Simulation summary

Formula, Space group, System, Method, Remark, Result
cubic ZnS, -, defect pair of an Ag dopant on a Zn site and a vacancy on the S sublattice, r2SCAN, -, transition level ε(-/+) measured from the VBM 1.02 eV
LiNbO3-type ZnSnO3, R3c, Li on Zn's site, HSE06, -, transition level ε(-/+) measured from the VBM 0.74 eV; transition level ε(-/+) measured down from the CBM 2.40 eV
ceria (CeO2), -, vacancy on the O sublattice, DD-RSH-CAM, further charges may be stable, transition level ε(+/2+) measured from the VBM 3.35 eV; transition level ε(+/2+) measured down from the CBM 1.59 eV
HfO2 (hafnium oxide), Pca21, defect pair of a Zr dopant on a Hf site and a vacancy on the O sublattice, HSE06, -, transition level ε(+/2+) measured from the VBM 3.69 eV; transition level ε(+/2+) measured down from the CBM 2.40 eV; transition level ε(0/+) measured from the VBM 3.83 eV; transition level ε(0/+) measured down from the CBM 2.25 eV; transition level ε(-/0) measured from the VBM 5.21 eV; transition level ε(-/0) measured down from the CBM 0.87 eV
Ti2Rh2SbAs, Pm, "C on As's site, site 1a at 0.25 0 0.24", r2SCAN with HSE06 band edges, further charges may be stable, transition level ε(-/+) measured from the VBM 0.21 eV; transition level ε(-/+) measured down from the CBM 1.28 eV
BaTe3 (barium telluride), P-421m, "F dopant on a Te site, at (0.2, 0.7, 0.5) on a 4e lattice site", HSE06, -, transition level ε(0/+) measured from the VBM 0.51 eV; transition level ε(0/+) measured down from the CBM 0.98 eV; transition level ε(-/0) measured from the VBM 0.59 eV; transition level ε(-/0) measured down from the CBM 0.91 eV
AlN (aluminum nitride), -, defect pair of a B dopant on an Al site and a Sc dopant on an Al site, HSE06, -, transition level ε(0/+) measured from the VBM 0.83 eV; transition level ε(0/+) measured down from the CBM 4.77 eV; transition level ε(-/0) measured from the VBM 5.52 eV; transition level ε(-/0) measured down from the CBM 0.07 eV
HfZrO4 (hafnium zirconium oxide), P21, "As dopant on an O site, 2a site at (0.43, 0.14, 0.37)", DD-RSH-CAM, further charges may be stable, transition level ε(+/3+) measured from the VBM 3.23 eV; transition level ε(+/3+) measured down from the CBM 3.51 eV; transition level ε(-/+) measured from the VBM 3.91 eV; transition level ε(-/+) measured down from the CBM 2.82 eV